| crystal | space group | system | functional | remark | result |
|---|---|---|---|---|---|
| GaAs | No. 216 | V_As defect at the 30° Shockley partial with As core, Burgers vector 1/6⟨112⟩, line along ⟨110⟩, glide plane (111), core structure: glide set, with its core atoms paired along the line, one defect per 16.0 Å of line | HSE06 on r²SCAN geometries | the same calculation in r2SCAN missed its lab check in Si; includes the potential of a charged line, which depends on the cell | binding energy to the dislocation (positive = attractive) for a mid-gap Fermi level, charge state -1 at the core and +1 in the bulk 1.75 eV; dislocation binding energy of the defect with charge +1, positive if attractive 1.14 eV; dislocation binding energy of the defect with charge -1, positive if attractive 1.98 eV |
| Si | No. 227 | interstitial O at the perfect 60° dislocation, Burgers vector 1/2⟨110⟩, line along ⟨110⟩, glide plane (111), core structure: glide set, with a 5/7 ring and its core atoms paired along the line, one defect per 15.4 Å of line | HSE06 on r²SCAN geometries | the same calculation in r2SCAN missed its lab check | Eb to the dislocation (Eb > 0 attractive), EF − E_VBM = 0.23 eV 1.46 eV; Eb to the dislocation (Eb > 0 attractive), EF − E_VBM = 0.73 eV 1.46 eV |
| SiC | No. 186 | interstitial hydrogen at an a-type threading edge dislocation (TED), 4H form, slip vector 1/3⟨11-20⟩ on (1-100), line sense along [0001], best core structure found by energy, defect repeat distance along the line 10.1 Å | HSE06 on r²SCAN geometries | the same calculation in r2SCAN missed its lab check in Si; may not be converged with the cell's size; a better reconstructed core would probably bind less | binding energy to the dislocation (positive = attractive) for a mid-gap Fermi level, charge state -1 at the core and +1 in the bulk 3.67 eV; dislocation binding energy of the defect with charge +1, positive if attractive 3.29 eV; dislocation binding energy of the defect with charge -1, positive if attractive 4.08 eV |
| Ge | No. 227 | phosphorus on the germanium site at the undissociated screw dislocation, Burgers vector 1/2⟨110⟩, line along ⟨110⟩, core structure: glide set, reconstructed with a double period, one defect per 16.1 Å of line | r2SCAN | this method missed its lab check in Si; the clean core has a lower form, which was corrected for | Eb to the dislocation (Eb > 0 attractive), EF − E_VBM = 0.05 eV 0.19 eV; Eb to the dislocation (Eb > 0 attractive), EF − E_VBM = 0.15 eV 0.19 eV |
| W | No. 229 | Cu solute substituting for W at the edge dislocation with Burgers vector 1/2⟨111⟩, dislocation with b = 1/2⟨111⟩ lying along ⟨112⟩ in the (110) slip plane, defect–image distance 7.7 Å along the line | r²SCAN on PBEsol geometries | this method missed its lab check | dislocation binding energy Eb (Eb > 0 means attraction) 1.62 eV |
| Fe | No. 229 | H interstitial at the 1/2⟨111⟩ edge dislocation, dislocation with b = 1/2⟨111⟩ lying along ⟨112⟩ in the (110) slip plane, defect–image distance 7.0 Å along the line | RPBE | the same calculation in r2SCAN missed its lab check; functionals differ widely in iron | dislocation binding energy Eb (Eb > 0 means attraction) 0.31 eV |
| Rh | Fm-3m | Y on Rh's site at the 1/2⟨110⟩ 60° dislocation, Burgers vector 1/2⟨110⟩, line along ⟨110⟩, glide plane (111), one defect per 8.0 Å of line | r²SCAN on PBEsol geometries | this method missed its lab check in other metals | dislocation binding energy Eb (Eb > 0 means attraction) 1.22 eV |
| Ir | No. 225 | Sc solute substituting for Ir at the edge dislocation with Burgers vector 1/2⟨110⟩, dislocation with b = 1/2⟨110⟩ lying along ⟨112⟩ in the (111) slip plane, defect–image distance 9.4 Å along the line | r²SCAN on PBEsol geometries | this method missed its lab check in other metals | dislocation binding energy Eb (Eb > 0 means attraction) 1.03 eV |
| Mo | Im-3m | Y on Mo's site at the ⟨100⟩ edge dislocation, Burgers vector ⟨100⟩, line along ⟨011⟩, glide plane (011), one defect per 8.9 Å of line | RPBE on PBEsol geometries | the same calculation in r2SCAN missed its lab check in other metals | dislocation binding energy Eb (Eb > 0 means attraction) 2.47 eV |
| Ru | No. 194 | V substituting for Ru at an ⟨a⟩-type edge dislocation on the prismatic plane, 1/3⟨11-20⟩(1-100) slip system, line direction ξ = [0001], 1 defect per 8.5 Å of line length | r²SCAN on PBEsol geometries | this method missed its lab check in other metals | dislocation binding energy Eb (Eb > 0 means attraction) 0.54 eV |
| Cu | Fm-3m | Mo on Cu's site at the 1/2⟨110⟩ edge dislocation, Burgers vector 1/2⟨110⟩, line along ⟨112⟩, glide plane (111), one defect per 8.7 Å of line | RPBE on PBEsol geometries | the same calculation in r2SCAN missed its lab check | dislocation binding energy Eb (Eb > 0 means attraction) 0.08 eV |
| Al | No. 225 | fluorine interstitial at the 60-degree dislocation with a 1/2⟨110⟩ Burgers vector, dislocation with b = 1/2⟨110⟩ lying along ⟨110⟩ in the (111) slip plane, defect–image distance 8.5 Å along the line | PBEsol | the same calculation in r2SCAN missed its lab check | dislocation binding energy Eb (Eb > 0 means attraction) 0.54 eV |
| InP | No. 216 | substitutional Be on the In site at the In-core 90° Shockley partial, Burgers vector 1/6⟨112⟩, line along ⟨110⟩, glide plane (111), core structure: glide set, with the double-period reconstruction, one defect per 16.7 Å of line | dielectric-dependent r²SCAN hybrid on r²SCAN geometries | the same calculation in r2SCAN missed its lab check in Si; includes the potential of a charged line, which depends on the cell | binding energy of the defect to the dislocation, positive for attraction, Fermi level 64% of the way from VBM to CBM, charge state +1 at the core vs -1 in the bulk 0.63 eV |
| GaN | No. 186 | interstitial fluorine at an a-type threading edge dislocation (TED), Burgers vector 1/3⟨11-20⟩, line along [0001], glide plane (1-100), core structure: 5/7 ring, one defect per 10.4 Å of line | dielectric-dependent r²SCAN hybrid on r²SCAN geometries | the same calculation in r2SCAN missed its lab check in Si | binding energy of the defect to the dislocation, positive for attraction, Fermi level 51% of the way from VBM to CBM, charge state +1 at the core vs -1 in the bulk 4.23 eV |
| AlN | P63mc | Mg on Al's site at the threading screw (c-type) dislocation, Burgers vector [0001], line along [0001], lowest core structure found, one defect per 10.0 Å of line | dielectric-dependent r²SCAN hybrid on r²SCAN geometries | the same calculation in r2SCAN missed its lab check in Si | dislocation binding energy of the defect with charge -1, positive if attractive 1.96 eV |
| Ta | No. 229 | Cu solute substituting for Ta at the edge dislocation with Burgers vector 1/2⟨111⟩, dislocation with b = 1/2⟨111⟩ lying along ⟨112⟩ in the (110) slip plane, defect–image distance 8.0 Å along the line | RPBE on PBEsol geometries | the same calculation in r2SCAN missed its lab check | dislocation binding energy Eb (Eb > 0 means attraction) 0.68 eV |